DFT results

At the r²SCAN level, rhombohedral IrY6Se12 [R-3] (remark: doubtful: the result may have an error that comes from the set-up or the analysis) shows a first-shell ⟨d⟩ at the Se site of 2.816 angstrom. At the r²SCAN+D3(BJ) level, monoclinic C6H8N2Se2 [P2_1/c] shows a first-shell ⟨d⟩ at the Se site of 2.381 angstrom. According to r²SCAN+D3(BJ), monoclinic C26H12Cl4GaSe14 [P2_1/m] has a first-shell ⟨d⟩ at the Se site of 1.878 angstrom. At the PBEsol level, monoclinic BiSbSe3 [C2/m] shows a first-shell ⟨d⟩ at the Se site of 2.959 angstrom. According to PBEsol, Ba3MoSe6 [C2/m] has a first-shell ⟨d⟩ at the Se site of 2.524 angstrom. According to r²SCAN+D3(BJ), monoclinic V2Se5 [P2_1/m] has a first-shell ⟨d⟩ at the Se site of 2.423 angstrom. At the HSE06+D3 level, monoclinic C16H12Se2 [P2_1/c] shows a first-shell ⟨d⟩ at the Se site of 1.856 angstrom. At the HSE06 level, orthorhombic CdLaCsSe3 [Cmcm] (on the lattice of CsLaCdTe3) (remark: doubtful: the result may have an error that comes from the set-up or the analysis) shows a first-shell ⟨d⟩ at the Se site of 2.878 angstrom. At the HSE06 level, Ag2HgSiSeTe3 [Cm] shows a first-shell ⟨d⟩ at the Se site of 2.254 angstrom. At the r²SCAN+D3(BJ) level, NbSe3 [P21/m] shows a first-shell ⟨d⟩ at the Se site of 2.658 angstrom. At the r²SCAN level, monoclinic Ag4SiCSe6 [Pm] shows a first-shell ⟨d⟩ at the Se site of 2.125 angstrom. According to r²SCAN, monoclinic BiAu3Se4 [C2/m] has a first-shell ⟨d⟩ at the Se site of 2.761 angstrom. According to r²SCAN, monoclinic NbGa4Se8 [C2/m] has a first-shell ⟨d⟩ at the Se site of 2.553 angstrom. At the r²SCAN level, Si3CSe8 [C2] shows a first-shell ⟨d⟩ at the Se site of 2.189 angstrom. At the r²SCAN level, monoclinic Ag2P2Se7 [C2/m] shows a first-shell ⟨d⟩ at the Se site of 2.253 angstrom. At the PBEsol level, Cs2HgSe2 [C2/m] shows a first-shell ⟨d⟩ at the Se site of 2.433 angstrom.